Computed values

formula & space group & case & functional & remark & result \\
\hline
Zn$_{5}$Cd$_{3}$S$_{4}$Se$_{4}$ & P3m1, no. 156 & neutral missing cadmium atom (site 2 of 3), 48-atom cell, from the pure elements & DFT (r2SCAN) & - & ΔE$_{f}$ 3.2 eV \\
NiPt$_{4}$Fe$_{4}$ & I4/mmm, no. 139 & (100) facet, 16.1 Å film & DFT (r2SCAN) & - & theoretical band gap E$_{g}$ 0.0 eV \\
LiNbO3-type ZnTiO3 & R3c & Rh substituting for Zn, 1 in 8 & vdW-DF2 & doubtful: it includes the strain energy of another functional's geometry & substitution energy 2.6 eV \\
CoZr$_{6}$Se$_{2}$ & P31m, no. 157 & neutral selenium self-interstitial, 27-atom cell & hybrid DFT (HSE06) & - & average DOS within approximately ±0.4 eV of the Fermi level 0.527 states/eV per atom \\
CrNbP & P$\bar{6}$2m, no. 189 & - & DFT-PBEsol & - & lowest zone-centre optic mode frequency (negative when imaginary) 126.1 cm⁻¹ \\
HgAg$_{7}$Pd$_{6}$ & C2, no. 5 & - & PET-MAD-S 1.6 (machine-learned potential) & - & polycrystalline shear modulus in the Voigt-Reuss-Hill approximation 38.16 GPa; Young's modulus E in the Hill approximation 103.0 GPa; Γ-point frequency of the computational cell's topmost phonon branch 185.2 cm⁻¹; VRH Poisson's ratio 0.350; longitudinal sound velocity v$_{l}$ (polycrystalline) 3.799 km s⁻¹; aggregate shear-wave velocity V$_{S}$ 1.824 km s⁻¹ \\
SnCdEu & P6$_{3}$mc, no. 186 & (10$\bar{1}$0) facet, 4.2 Å film & hybrid DFT (HSE06) & - & electron spin polarization in an energy window around E$_{F}$ 54.32 %; maximum local spin moment 7.009 μB \\
SnTiScN & P$\bar{3}$m1, no. 164 & carbon-on-nitrogen substitution (next to 6 Ti), 1 in 8 & hybrid DFT (HSE06) & - & substitution energy 1.1 eV \\
Mg$_{2}$BN$_{2}$Br & - & (010)-oriented film, about 10 Å thick, with Al for the outermost B & DFT (r2SCAN) & - & IP 5.1 eV \\
Fe$_{3}$La$_{2}$ & P$\bar{3}$m1, no. 164 & (10$\bar{1}$0) facet, 3.5 Å film & DFT (r2SCAN) & - & average DOS within approximately ±0.2 eV of the Fermi level 0.511 states/eV per atom; electron spin polarization in an energy window around E$_{F}$ -12.36 %; maximum local spin moment 2.424 μB \\
Co$_{6}$Hf$_{2}$B & Fm$\bar{3}$m, no. 225 & (111) facet, 8.6 Å film & DFT (r2SCAN) & - & magnetization M 0.5 μB/atom \\
Rh$_{4}$RuV$_{3}$ & Amm2, no. 38 & manganese-on-vanadium substitution (site 1 of 3), 1 in 12 & DFT-PBEsol & - & substitution energy 0.6 eV \\
BiKSSe & R3m, no. 160 & (11$\bar{2}$0) facet, 10.4 Å film & r2SCAN+rVV10 & - & surface energy σ 0.6 J/m2 \\
Y4Se3S & Pm-3m & Ti substituting for Y (next to 6 Se), 1 in 16 & PET-MAD-S 1.6 (machine-learned potential) & - & substitution energy 2.1 eV \\
AuBaO$_{2}$ & P6$_{3}$/mmc, no. 194 & nitrogen-on-oxygen substitution, 1 in 16 & SevenNet-l3i5 (machine-learned potential) & - & substitution energy 3.8 eV \\
AlAu$_{2}$Ti & Fm$\bar{3}$m, no. 225 & (110) facet, 11.3 Å film & hybrid DFT (HSE06) & doubtful: it includes the strain energy of another functional's geometry & surface energy σ 1.4 J/m2 \\
Cu$_{2}$Pd$_{5}$Sb & Fmmm, no. 69 & gallium-on-antimony substitution, 1 in 4 & DFT-PBEsol & - & average DOS within approximately ±0.4 eV of the Fermi level 0.558 states/eV per atom \\
CaSrS$_{4}$ & P4/nbm, no. 125 & - & mBEEF & - & formation energy -1.5 eV per atom \\
LuB$_{12}$ & Fm$\bar{3}$m, no. 225 & (001) facet, 7.4 Å film & r2SCAN+rVV10 & - & average DOS within approximately ±0.2 eV of the Fermi level 0.244 states/eV per atom \\
In$_{5}$YCa$_{4}$ & P4/mmm, no. 123 & - & SevenNet-l3i5 (machine-learned potential) & - & polycrystalline shear modulus in the Voigt-Reuss-Hill approximation 12.00 GPa; Young's modulus E in the Hill approximation 32.58 GPa; elastic tensor component C$_{11}$ 45.11 GPa; elastic tensor component C$_{12}$ 34.72 GPa; elastic tensor component C$_{13}$ 34.25 GPa; elastic tensor component C$_{33}$ 44.93 GPa \\
CrGeO4 & I41md & - & DFT-PBEsol & - & average DOS within approximately ±0.4 eV of the Fermi level 0.212 states/eV per atom; electron spin polarization in an energy window around E$_{F}$ 99.66 %; maximum local spin moment 1.771 μB \\
Ta$_{3}$Si$_{5}$C$_{8}$ & P3m1, no. 156 & - & HSEsol & - & average DOS within approximately ±0.4 eV of the Fermi level 0.224 states/eV per atom \\
NiPt$_{2}$Co & Cm, no. 8 & gold-on-nickel substitution (site 3 of 3), 1 in 12 & SevenNet-l3i5 (machine-learned potential) & - & substitution energy 0.7 eV \\
Mg2RuH6 & Fm-3m & neutral H vacancy, 72-atom cell & DSH & - & theoretical E$_{LUMO}$ − E$_{HOMO}$ 2.062 eV; M$_{tot}$ per cell 1 μB; maximum local spin moment 0.327 μB \\
Ti$_{3}$ZrHfN$_{5}$ & I4mm, no. 107 & - & optB88-vdW & - & formation energy -1.9 eV per atom \\
ZrTa2Pt2Se10 & P3m1 & Bi substituting for Pt (site 2 of 2), 1 in 6 & rVV10 & - & substitution energy 1.2 eV \\
VW8 & I4/mmm & - & DFT-PBEsol & - & formation energy 0.0 eV per atom \\
GaNa$_{3}$I$_{4}$ & I4/mmm, no. 139 & (100) facet, 6.4 Å film & MACE-MPA-0 (machine-learned potential) & - & surface energy σ 0.1 J/m2 \\
FeCl$_{3}$ & P1, no. 1 & tin-on-iron substitution (site 1 of 2), 1 in 8 & DD-r2SCANH & - & theoretical largest energy gap near the Fermi level 1.945 eV; theoretical E$_{LUMO}$ − E$_{HOMO}$ 1.699 eV; M$_{tot}$ per cell 4 μB; maximum local spin moment 4.040 μB \\
Mg2Zn3S3Te2 & R3m & (11-20) surface, 6.1 Å film & MS1 & - & theoretical band gap E$_{g}$ 2.7 eV \\
Mn$_{6}$MoTi$_{5}$ & Immm, no. 71 & - & PET-OMat-S (machine-learned potential) & without LO-TO splitting & top zone-centre optical mode 304 cm⁻¹ \\
Pd$_{6}$ScGe$_{2}$ & P$\bar{6}$2m, no. 189 & - & PET-OMAD-S (machine-learned potential) & - & V/N 15 Å^3/atom \\